Computed values

optB88-vdW//PBE0-D3(BJ) gives the gas-phase reaction Al(N(CH3)2)2Cp → Al(CH3NCH2)Cp + HN(CH3)2 (remark: not checked against measurements) a reaction enthalpy at 298 K of 239.4 kJ mol⁻¹.
ωB97M-V//ωB97X-D3(BJ) gives the gas-phase oxidative addition of NH<sub>3</sub> to Co(CH<sub>2</sub>CHCH<sub>2</sub>)(CO)<sub>2</sub> to form CoH(CH<sub>2</sub>CHCH<sub>2</sub>)(NH<sub>2</sub>)(CO)<sub>2</sub> (remark: this method missed its lab check on transition metals' reaction enthalpies; a species has a lower, rearranged form) an enthalpy of reaction at 298 K of 114.2 kJ mol⁻¹, a ΔG<sub>rxn</sub> (100 °C, 1 bar) of 171.9 kJ mol⁻¹, a ΔG<sub>rxn</sub> (200 °C, 1 bar) of 187.1 kJ mol⁻¹, a ΔG<sub>rxn</sub> (300 °C, 1 bar) of 202.0 kJ mol⁻¹ and a ΔG<sub>rxn</sub> (400 °C, 1 bar) of 216.7 kJ mol⁻¹.
CCSD(T)//ωB97X-D3(BJ) predicts that the addition channel of the gas-phase CrO<sub>2</sub>Cl<sub>2</sub> + CH<sub>3</sub>OH reaction leading to CrO(CH<sub>3</sub>O)(OH)Cl<sub>2</sub> (remark: not checked against measurements) has an enthalpy of reaction at 298 K of 54.0 kJ mol⁻¹.
CCSD(T)//ωB97X-D3(BJ) gives the gas-phase abstraction Al(CH3CH(CH3)O)(CH3)2 + CH3 → Al(CH3C(CH3)O)(CH3)2 + CH4 an enthalpy of reaction at 298 K of -45.7 kJ mol⁻¹.
CCSD(T)//ωB97X-D3(BJ) predicts that the homogeneous gas reaction in which Si(OCH<sub>3</sub>)<sub>4</sub> and SiH<sub>2</sub>Cl<sub>2</sub> swap ligands to yield SiCl(OCH<sub>3</sub>)<sub>3</sub> and SiH<sub>2</sub>ClOCH<sub>3</sub> (remark: not checked against measurements) has an enthalpy of reaction at 298 K of -3.9 kJ mol⁻¹.
ωB97M-V//PBE0-D3(BJ) predicts that the gas-phase reaction Ga(OEt)3 → GaH(OEt)2 + MeCHO (remark: not checked against measurements) has a reaction enthalpy at 298 K of 99.1 kJ mol⁻¹, a Gibbs free energy of reaction at 298 K and 1 bar of 43 kJ mol⁻¹, a Gibbs free energy of reaction at 500 K and 1 bar of 2 kJ mol⁻¹ and a Gibbs free energy of reaction at 700 K and 1 bar of -40 kJ mol⁻¹.
ωB97M-V//PBE0-D3(BJ) predicts that the gas-phase reaction Ge(OMe)4 + HF → GeF(OMe)3 + MeOH (remark: not checked against measurements) has a reaction enthalpy at 298 K of -25.9 kJ mol⁻¹, a Gibbs free energy of reaction at 298 K and 1 bar of -33 kJ mol⁻¹, a Gibbs free energy of reaction at 500 K and 1 bar of -40 kJ mol⁻¹ and a Gibbs free energy of reaction at 700 K and 1 bar of -46 kJ mol⁻¹.
ωB97M(2)//PBE0-D3(BJ) gives the gas-phase reaction AlCl2(NHEt) → AlCl2(NH2) + C2H4 (remark: not checked against measurements) a reaction enthalpy at 298 K of 65.8 kJ mol⁻¹.